Computed values

Janus 2H MoSSe monolayer (no substrate) with substitutional F_Se
functional: HSE06 hybrid DFT
remark: a charge is only barely stable
highest stable charge: 1 e
lowest stable charge: -1 e

monoclinic ordered Sc0.125Al0.875N [No. 8], beryllium replacing scandium (Be_Sc), ordered alloy
functional: HSE06 hybrid DFT
remark: a further charge may be stable; not checked against measurements
highest stable charge: 0.00 e
lowest stable charge: -1 e

cubic boron nitride, fluorine in an interstitial position (F_i)
functional: HSE06 hybrid DFT
remark: a lower state may be missing; this method missed its lab check
highest stable charge: 1 e
lowest stable charge: -1 e

In3AlAs4 [P-43m], Ru on In's site, an ordered alloy
functional: HSE06 hybrid DFT
remark: a lower state may be missing; a further charge may be stable
highest stable charge: 1 e

zinc-blende silicon carbide, sodium in an interstitial position (Na_i)
functional: r2SCAN with HSE06 band edges
remark: a lower state may be missing
highest stable charge: 1 e
lowest stable charge: 0.00 e

wurtzite zinc oxide, niobium replacing zinc (Nb_Zn)
functional: r2SCAN with HSE06 band edges
remark: a further charge may be stable
highest stable charge: 3 e
lowest stable charge: 1 e

monoclinic ordered In0.125Al0.875N [No. 8], manganese replacing aluminum (Mn_Al), ordered alloy, Wyckoff position 4b, coordinated by 4 N at an average distance of 1.90 Å
functional: HSE06 hybrid DFT
remark: this method missed its lab check
highest stable charge: 2 e
lowest stable charge: -1 e

diamond (carbon), cobalt in an interstitial position (Co_i)
functional: r2SCAN with HSE06 band edges
remark: a lower state may be missing; a further charge may be stable
highest stable charge: 1 e
lowest stable charge: -1 e

Ta3N5 [Cmcm], C on N's site, on the 4c site with 4 Ta neighbours at a mean 2.14 Å
functional: HSE06 hybrid DFT
remark: a lower state may be missing; a further charge may be stable; not checked against measurements
highest stable charge: 5 e
lowest stable charge: -1 e

ferroelectric LiTaO3 [R3c], Mg on Li's site
functional: DD-RSH-CAM
remark: a further charge may be stable; this method missed its lab check
highest stable charge: 1 e
lowest stable charge: 0.00 e

zinc-blende cadmium sulphide, zinc in an interstitial position (Zn_i)
functional: DD-RSH-CAM
remark: a further charge may be stable; a lower state may be missing; this method missed its lab check
highest stable charge: 2 e
lowest stable charge: 0.00 e

alpha-gallium(III) oxide, tungsten replacing gallium (W_Ga)
functional: DD-RSH-CAM
highest stable charge: 3 e
lowest stable charge: 0.00 e

Mo–S divacancy in freestanding monolayer 2H-MoS2
functional: HSE06 hybrid DFT
highest stable charge: 1 e
lowest stable charge: -1 e

alpha-quartz silica, palladium replacing silicon (Pd_Si)
functional: DD-RSH-CAM
highest stable charge: 1 e
lowest stable charge: -4 e

tetragonal BaTiO3 [P4mm], Zr on Ba's site
functional: DD-RSH-CAM
remark: the perfect host is probably unstable at 0 K; a further charge may be stable
highest stable charge: 2 e
lowest stable charge: 0.00 e

zinc-blende boron phosphide [No. 216], carbon replacing phosphorus (C_P)
functional: HSE06 hybrid DFT
remark: not checked against measurements
highest stable charge: 0.00 e
lowest stable charge: -1 e

tetragonal PTO, arsenic replacing titanium (As_Ti)
functional: HSE06 hybrid DFT
remark: this method missed its lab check
highest stable charge: 1 e
lowest stable charge: -1 e

ferroelectric orthorhombic hafnia, calcium replacing hafnium (Ca_Hf)
functional: HSE06 hybrid DFT
remark: a further charge may be stable
highest stable charge: 0.00 e
lowest stable charge: -2 e

α-tellurium dioxide [No. 92], fluorine replacing oxygen (F_O)
functional: DD-RSH-CAM
remark: this method missed its lab check
highest stable charge: 1 e
lowest stable charge: -1 e

alpha-aluminium fluoride [No. 167], tungsten replacing aluminum (W_Al)
functional: DD-RSH-CAM
remark: the carriers may be the host's own; a charge may not be stable
highest stable charge: 3 e

cubic ordered ZnSe0.25S0.75 [No. 215], antimony replacing selenium (Sb_Se), ordered alloy
functional: HSE06 hybrid DFT
remark: a further charge may be stable; a charge may not be stable; not checked against measurements
highest stable charge: 5 e

zinc-blende indium arsenide [No. 216], platinum in an interstitial position (Pt_i)
functional: r2SCAN+rVV10 with HSE06 band edges
remark: a lower state may be missing; a further charge may be stable; this method missed its lab check
highest stable charge: 1 e
lowest stable charge: 0.00 e

zinc-blende aluminum arsenide, sulfur replacing arsenic (S_As)
functional: HSE06 hybrid DFT
remark: this method missed its lab check
highest stable charge: 1 e
lowest stable charge: 0.00 e

monoclinic tungsten(VI) oxide [No. 14], arsenic in an interstitial position (As_i)
functional: DD-RSH-CAM
remark: a lower state may be missing; a further charge may be stable; this method missed its lab check
highest stable charge: 3 e
lowest stable charge: 0.00 e